Calculated properties

| compound | space group | case | theory | result |
|---|---|---|---|---|
| double perovskite barium manganese tungstate | - | - | r2SCAN+U | computed energy band gap 2.43 eV |
| Ba3In2O6 | I4/mmm, tetragonal | lanthanum-for-barium substitution, Wyck. 2a, frac. coords. 0 0 0 | HSE06 | (+/0) donor level above the valence band 2.09 eV; (+/0) donor level below the conduction band 0.01 eV |
| Ag2ZrTe3 | P21/m | - | r2SCAN+rVV10 | energy above the hull (EAH) 44 meV/atom; cohesive energy 3.83 eV atom⁻¹; density 6.67 g/cc; E_form (SOC) -0.520 eV atom⁻¹ |
| BeP4Si2Zn | I-4, tetragonal | arsenic-for-silicon substitution, Wyckoff 2d, x = 0, y = 0.5, z = 0.75 | HSE06 | (+/0) donor level above the valence band 1.68 eV; (+/0) donor level below the conduction band 0.29 eV |